Computed values

α-cristobalite SiO$_{2}$(101) surface with 4.9 single silanol groups per nm², band of the antisymmetric C-H stretch of CH3 bonded to N (the higher in wavenumber of 2 such; 2 modes per cell) at the reacting site before the step O-Hf(C5H5)(NMe2)(OH)* + H2O → O-Hf(C5H5)(OH)2* + HNMe2 (earlier: HfCp(NMe2)3 binds at O-H and loses NMe2 as HNMe2, then H2O replaces the grafted group's NMe2 with OH, releasing HNMe2), cell area 1.6 nm²
functional: rev-vdW-DF2
remark: such values missed their lab check in r2SCAN+rVV10
harmonic wavenumber (intensity-weighted mean): 3006 cm-1